DFT results

[r²SCAN] Cu2AsO4 in I4_1/amd, Sn replacing As (Sn_As), 1/4 substitution: lattice constant a = 5.680 Å, lattice constant c = 9.922 Å, average nearest-neighbor distance at the 4-coordinate dopant site = 1.980 Å, relative change in volume per atom = 0.663 %
[GGA-PBEsol] Zr4NiBi2 in I4/mcm: elastic tensor component C33 = 175.4 GPa, elastic tensor component C44 = 36.21 GPa, ν (Hill average) = 0.291, longitudinal wave speed cL in a polycrystal = 4.008 km/s, polycrystalline shear wave velocity = 2.177 km/s, elastic Debye temperature θD = 257.0 K